At the HSE06-D3(BJ)//r²SCAN+rVV10 level, the reaction O-Ti(C5Me5)(OMe)2* + O3 → O-Ti(OMe)2(C5Me5O3)* (oxidant's insertion; following O-H* + Ti(C5Me5)(OMe)3 → O-Ti(C5Me5)(OMe)2* + MeOH; the grafted Ti is bonded to one O of the surface) on low-cristobalite SiO2(101) with 4.9 single silanol groups per square nanometre (1.63 nm² simulation cell) (remark: not checked against measurements; its electronic state is in doubt) shows an adsorption energy prior to reaction, negative for binding of -0.13 eV. At the HSE06-D3(BJ)//r²SCAN+rVV10 with a CCSD(T) cluster correction level, the etch step (*Ge)GeH3 + HCl(g) → *GeH + GeH3Cl(g) (HCl breaking the last Ge-Ge back bond) on Ge(111):H (1 H per top Ge) (lateral cell size: 1.25 nm²) (remark: not checked against measurements) shows a pre-reaction adsorption energy (negative = favorable) of -0.14 eV, a ΔE_rxn with reactants and products at infinite separation of 0.05 eV, a reaction energy from separated reactants to adsorbed products of -0.22 eV and an E_des of the gaseous product of 0.26 eV. At the rev-vdW-DF2//r²SCAN+rVV10 level, the etch step (*Si)2(*SiH)SiH + H(g) → (*Si)2SiH2 + *SiH (H• breaking the Si-Si dimer bond; doped with P; P in place of a subsurface Si, two bonds from the site) on Si(100)-(2×1), with one H on each dimer atom (1.18 nm² cell) (remark: not checked against measurements; a state is metallic, and so sensitive to the k-mesh; the radical is already chemically bound) shows a pre-reaction adsorption energy (negative = favorable) of -1.48 eV.